VN in P-6m2, #187, Hf_V defect by RPBE on r2SCAN geometries (remark: not checked against measurements) -> Hf impurity formation energy, referenced to bulk Hf and bulk V 0.93 eV
an O vacancy with added S near the interface of amorphous La2O3 on amorphous SiO2, 1.8 Å into the amorphous La2O3 from interface 1 by HSE06 (remark: one site in one model; a metastable level; the glass itself may hold the carrier; the defect moves or rebonds away from this site; includes a wider rearrangement of the stack; an unsure charge correction; its depth differs with its charge; this method missed its lab check) -> thermodynamic transition level ε(+3/+2) relative to the valence band maximum of amorphous La2O3 0.88 eV
reaction Pt(CH2CHCH2)2* → Pt(CH2CHCH2)(CH2CHCH)* + H* on Si-terminated PtSi(011) (axes b < a < c) precovered with 3.8 N(CH3)2 per nm², 1.58 nm² cell by rev-vdW-DF2 (remark: this method missed its lab check on clean surfaces' barriers) -> reaction barrier measured from the adsorbed reactant 1.45 eV, saddle-point energy with respect to the gaseous reactant -0.38 eV
MgO in Fm-3m, Be migration by the vacancy mechanism, path: the lowest for long-range travel, on Mg's site, paired with a vacancy of Mg, charge -2 by HSE06 (remark: a rival form or path lies close; not checked against measurements) -> lowest eigenvalue of the saddle-point elastic dipole tensor relative to the orientation-averaged ground state (positive for lattice expansion) -3.2 eV, intermediate principal value of the saddle-point elastic dipole tensor relative to the orientation-averaged ground state (positive = expansive) 2.5 eV, largest principal value of the saddle-point elastic dipole tensor relative to the orientationally averaged ground-state dipole tensor (positive for lattice expansion) 14.9 eV
HfZrO4 in Pc, La on Zr's site, net spin 2 μB at charge +1 and 1 μB at charge 0 by r2SCAN (remark: the same atoms are lower as another defect; one charge would lose its carrier to a band; the host also self-traps holes; from an extrapolated curve; such barriers missed their lab check, and real ones can be far lower) -> classical activation energy for hole capture at charge 0, from the CC diagram 0.22 eV, Marcus hole-capture barrier, q = 0 0.22 eV
amorphous multicomponent oxide with In, Ga and Zn cations in a mole ratio of 1:2:1, Zn atom (neighbours O at 1.85, 1.88, 2.13 and 2.25 Å; nearest metal Ga at 3.03 Å; 2.21 Å from the defect) at an O vacancy (charge +2; the missing O was bonded to 2 Ga and 2 Zn; nearest metals Ga at 2.1 Å, Zn at 2.2 Å, Zn at 2.5 Å, Ga at 2.6 Å and Ga at 3.4 Å) by r2SCAN (remark: not checked against measurements; a learned potential made the glass; without the cell's charged background, about 0.2 eV higher per unit of positive charge; with the core hole its sign may differ) -> Zn 1s BE shift (initial state only) vs. mean Zn BE of the defect-free film 0.96 eV, Zn 1s BE shift (initial state only, same atom, defective minus pristine) 1.02 eV
rutile GeO2, Ru_Ge defect, charge +1, spin 3/2, about D2h symmetry, nucleus: O with 2 Ge at 1.89 Å and 1 Ru at 1.94 Å, 1.94 Å from the atom with the most spin, mean of 2 alike by HSE06 -> ¹⁷O HFC principal value A_ii (lowest in magnitude) 1.36 MHz, ¹⁷O HFC principal value A_ii (second largest in magnitude) 4.49 MHz, principal component of A(¹⁷O) with the largest absolute value -9.04 MHz, core correction A_1c to the ¹⁷O Fermi-contact hyperfine coupling 3.49 MHz
AlN, Ge_Al–V_N center, net spin 0 μB at charge +2 and 1 μB at charge +1 by HSE06 (remark: such values missed their lab check) -> relaxation energy in charge state +2, from the equilibrium geometry of charge state +1 0.94 eV, Huang–Rhys factor in charge state +2, starting from the geometry of charge state +1 28, effective vibrational quantum ħΩ at charge +2 along the generalized coordinate Q between charge states +2 and +1 28 meV, relaxation energy in charge state +1, from the equilibrium geometry of charge state +2 1.02 eV, Huang–Rhys factor in charge state +1, starting from the geometry of charge state +2 26, effective vibrational quantum ħΩ at charge +1 along the generalized coordinate Q between charge states +2 and +1 34 meV
an extra Ti atom in hydrogenated amorphous silicon carbonitride (SiCN:H) with 21% H, charge +3, Fermi level at mid-gap, mean over cells' lowest sites by DD-PBE0 on r2SCAN geometries (remark: not checked against measurements; the glass is a bond-switching model; the guest binds to a flaw of the glass in some cells; the glass settled further in some cells) -> solution energy with a gas-phase Ti atom as reference -3.09 eV
bare wurtzite ZnO(10-10), ordered monolayer of the carboxylic acid C5H10O2 (R-COOH → RCOO* + H*, R = butyl, H* on a surface anion), 2.98 molecules per nm², 1 per cell by r2SCAN+rVV10 on rev-vdW-DF2 geometries (remark: not checked against measurements) -> SAM formation energy per molecule vs the unfunctionalized surface and gas-phase precursor (negative if exothermic) -2.83 eV
otherwise pristine GaN(11-20) surface, reaction N2H4(g) + Cl* → N2H3* + HCl(g) (exchange with a surface group; the molecule's H atom bonds to the surface group's Cl atom, and the rest of the molecule stays on the surface) at a surface Ga atom, a neighbouring N bears H, 1.14 nm² cell by r2SCAN+rVV10 (remark: not checked against measurements) -> binding energy of the reactant to the surface (negative if bound) -2.16 eV, energy of reaction ΔE_r (reactants and products both separated) 0.33 eV
the reaction Al(CH3CH(CH2)CH3)3Cl* → Al(CH3CH(CH2)CH3)2Cl* + CH3CH(CH2)CH3* on Al-terminated Ni2Al3(10-11) by rev-vdW-DF2 (remark: this method missed its lab check; an earlier saddle may be higher) -> reaction barrier measured from the adsorbed reactant 0.46 eV
AlCl3* + CuI* → AlCl3I* + Cu* on Al/Cu-terminated η2-CuAl(001) (b < c < a setting) by rev-vdW-DF2 (remark: the barrier may be too low, as DFT didn't follow the whole path) -> d_TS(Cu-I), breaking bond 4.53 Å, Al-I bond length in the transition state (forming bond) 3.37 Å, magnitude of the imaginary frequency at the transition state in the rigid-slab approximation 66 cm^-1, net Bader charge on the adsorbate in the activated complex -1.85 e, ZPVE correction to the forward barrier height -0.01 eV
α-quartz SiO2(0001) with 9.7 geminal silanols per nm², etch step (*O)2SiF2 + HF(g) + MeOH(g) → (*O)SiF3 + *OH + CH3OH(g) (HF breaking the Si-O back bond, with MeOH as the proton's relay), 1.44 nm² cell by transition-state theory on HSE06-D3(BJ)//r2SCAN+rVV10 with a ωB97M-V cluster correction (remark: r2SCAN+rVV10 missed its lab check on barriers; a higher saddle may lie on the way; a lower path may exist; this method's largest rise lies between other states) -> decadic logarithm of the barrier-crossing rate constant in s⁻¹ from the adsorbed state at 25 °C -17.1, decadic logarithm of the barrier-crossing rate constant in s⁻¹ from the adsorbed state at 250 °C -4.9, decadic logarithm of the barrier-crossing rate constant in s⁻¹ from the adsorbed state at 600 °C 1.6
amorphous In-Zn oxide (In:Zn = 1:3), O atom (bonded to 2 In and 2 Zn; 3.14 Å from the defect) at an O vacancy (charge +2; the missing O was bonded to 1 In and 3 Zn; nearest metals Zn at 2.3 Å, In at 2.3 Å, Zn at 2.6 Å, Zn at 2.7 Å and Zn at 2.7 Å) by HSE06 on r2SCAN geometries (remark: such values missed their lab check; a learned potential made the glass; the sign means little, as η is near 1) -> ¹⁷O QCC (C_Q) 1.03 MHz
Si dangling bond with three Si back-bonds in the near-interface region of Si(001) covered by HfSiO4, 0.6 Å into the Si from interface 1, the upper (001) face of Si against HfSiO4, total charge 0, reaction: Si• + H2S → Si-SH + H by r2SCAN + transition-state theory with a kT/h prefactor (remark: one path at one site in one model; a route with other bond changes is lower; the released atom ends up bonded, not free; an end point may not be fully relaxed; more than one step, with one saddle converged; not checked against measurements) -> zero-point-corrected log10 of the reverse reaction rate in s⁻¹ at 125 °C 9.5, zero-point-corrected log10 of the reverse reaction rate in s⁻¹ at 400 °C 11.1
(110)-oriented silicon with hydrogen surface termination outside the reaction site, band of the scissor of SiH2 bonded to Ge and Si (one mode per cell) at the reacting site after the step Si2H6(g) → Si2H5* + H* (at two bonded surface atoms (bare Si and bare Ge)), 1.3 nm² cell by r2SCAN+rVV10 (remark: the product may have lower forms) -> harmonic frequency ω 911 cm^-1, ω_harm (D in place of H) 663 cm^-1
pristine monoclinic HfO2(001), B atom (in BH4; bonded to 4 H, and to Hf of the surface) of reacted B2H6 (split into BH2 (on Hf and O) and BH4 (on Hf)), coverage 0.95 per nm² by r2SCAN ΔSCF on r2SCAN+rVV10 geometries (remark: not checked against measurements; the surface is metastable, as it has a lower form; other products may be lower) -> B 1s core-level shift with respect to B bound to 4 H and another B in gaseous B2H6 -2.56 eV, initial-state contribution to the B 1s core-level shift relative to B bonded to 4 H and B in gas-phase B2H6 -0.53 eV, ΔBE_final-state(B 1s) vs. B bonded to 4 H and B in B2H6(g) -2.03 eV
outdiffusion of atomic oxygen at the nickel/silicon-terminated NiSi(010) surface, axes b < a < c, 1.7 O atoms/nm², from its most stable site up to 2.15 Å deep to that on the surface by BEEF-vdW on rescaled rev-vdW-DF2 geometries (remark: not checked against measurements; a whole plane shifted sideways, so it may depend on the slab's size; a lower route may have been missed) -> overall classical barrier height (ZPE excluded) 0.62 eV
AlRu in Pm-3m, #221, randomly distributed Si_Al substitutional defects, 25.0 per 100 lattice sites, or 50% of the Al sites by PBEsol -> d_min(Al–Al) 2.86 Å, shortest Al–Si distance 2.87 Å, shortest Al–Ru distance 2.49 Å, d_min(Si–Si) 2.92 Å, shortest Si–Ru distance 2.44 Å, d_min(Ru–Ru) 2.76 Å
RuSi in Pm-3m, #221, under a constant hydrostatic tension of 2 GPa, in tension along [111], other stresses relaxed, stress and strain counted from the hydrostatic state by r2SCAN -> stiffness of the softest long-wavelength acoustic mode at a tensile strain of 5% 75.2 GPa
SnF4 (001) surface, ligand transfer F* + GeCl4 → Cl* + GeFCl3, which hands Cl to a top Sn atom (originally bonded to 6 F), 1.65 nm² cell by transition-state theory on HSE06-D3(BJ)//r2SCAN+rVV10 (remark: r2SCAN+rVV10 missed its lab check on barriers) -> log10 of the reaction rate per free site (s⁻¹) from the gas at 1 Torr and 150 °C -8.4, log10 of the reaction rate per free site (s⁻¹) from the gas at 1 Torr and 250 °C -6.7, log10 of the reaction rate per free site (s⁻¹) from the gas at 1 Torr and 350 °C -5.6, common logarithm of the elementary-step rate constant in s⁻¹ at 150 °C, referenced to the adsorbed state -0.5, common logarithm of the elementary-step rate constant in s⁻¹ at 250 °C, referenced to the adsorbed state 1.8, common logarithm of the elementary-step rate constant in s⁻¹ at 350 °C, referenced to the adsorbed state 3.4
amorphous indium gallium oxide with an atomic In:Ga ratio of 1:5, O atom (bonded to 3 Ga; 2.64 Å from the defect) at an O vacancy with two H 3.9 and 4.1 Å away (charge 0; as two H on metals; the missing O was bonded to 3 Ga; the metals nearest to the vacant site are Ga at 2.1 Å, Ga at 2.1 Å, Ga at 2.8 Å, Ga at 2.9 Å and Ga at 2.9 Å) by LAK on r2SCAN geometries (remark: such values missed their lab check; a learned potential made the glass; includes a lasting rearrangement of the glass) -> ¹⁷O QCC (C_Q) 4.28 MHz
hydroxylated monoclinic ZrO2(-111), with 4.5 bridging OH per nm², C atom (bonded to 3 H and C; one of 2 alike) of intact adsorbed Hf(MeCp)2Me(OMe), coverage 0.75 per nm² by HSE06 ΔSCF on r2SCAN+rVV10 geometries (remark: not checked against measurements) -> core-level C 1s binding-energy shift (relative to C bonded to 3 H and C in gaseous Hf(MeCp)2Me(OMe)) -0.70 eV